Computed values

We ran DFT (PBE) on Nb2W [Fmmm] and found that its density of electronic states g(E) within roughly 0.2 eV on either side of the Fermi level is 0.893 states/eV per atom and its ⟨v$_{F}$⟩ is 5.741 10⁵ m/s.